Computed values

Within r²SCAN, barium tin zinc antimonide (BaSnZnSb₂) (space group Cmc2₁, #36) is found to have a maximum first-shell Sn–neighbour separation r_max of 2.991 angstrom.
Within r²SCAN, In₈SnPb intermetallic (space group C2/m, #12) (-2.4% biaxial strain in the (010) plane) is found to have a maximum first-shell Sn–neighbour separation r_max of 3.709 angstrom.
Within r2SCAN+rVV10, SnSeS4 (space group P2/m) (at 8 GPa) is found to have a maximum first-shell Sn–neighbour separation r_max of 2.527 angstrom and a change in cell volume of -14.18 %.
Within r²SCAN, sodium lithium tin oxide (Na₂Li₂SnO₄) (space group C2/m, #12) (-1.5% uniaxial strain along [100]) is found to have a maximum first-shell Sn–neighbour separation r_max of 2.136 angstrom and a mean ε_trans of 0.219 %.